Calculated properties

[DFT-LDA] Cd2HgZn3S6 (P3m1) (remark: doubtful: it includes the strain energy of another functional's geometry): energy of formation = -0.7 eV per atom